Calculated properties

wurtzite ZnO with Na on 25% of the cation sites and Al on 25% of the cation sites, stress-free, one quasi-random Zn24Na12Al12O48 cell, single domain / r²SCAN+rVV10 (remark: not checked against measurements) / piezoelectric tensor element e33: 1.33 C m⁻² / piezoelectric tensor element e31: -0.48 C m⁻² / piezoelectric tensor element e15: -0.42 C m⁻² / e31,f: -1.20 C m⁻²
polar orthorhombic (Pca21) ZrO2 with Ho on 18.8% of the cation sites and compensating vacancies on 4.69% of the O sites, stress-free, one quasi-random Zr26Ho6O61 cell, single domain, axis 1 the long one and 3 along the polarization as counted from fluorite / HSE06 (remark: not checked against measurements; the polar phase is strongly distorted; a more distorted form of the stress-free polar phase is lower) / piezoelectric tensor element e33: 0.05 C m⁻² / piezoelectric tensor element e31: 0.32 C m⁻² / piezoelectric tensor element e32: -0.26 C m⁻² / piezoelectric tensor element e15: 0.18 C m⁻² / piezoelectric tensor element e24: 0.74 C m⁻²
Y,Ge-codoped polar orthorhombic (Pca2_1) HfO2 with Y on 12.5% and Ge on 6.25% of the cation sites and compensating vacancies on 3.12% of the O sites, stress-free, one quasi-random Hf26Y4Ge2O62 cell, single domain, axis 1 the long one and 3 along the polarization as counted from fluorite / PBEsol (remark: not checked against measurements; functionals disagree widely) / piezoelectric tensor element e33: -1.14 C m⁻²
wurtzite GaN with Mg on 16.7% of the cation sites and Ti on 16.7% of the cation sites, (0001) film at +2% biaxial strain, one quasi-random Ga32Mg8Ti8N48 cell, single domain / LDA (remark: not checked against measurements) / piezoelectric tensor element e33: 1.73 C m⁻² / piezoelectric tensor element e31: -0.32 C m⁻² / piezoelectric tensor element e15: -0.16 C m⁻² / e31,f: -1.09 C m⁻²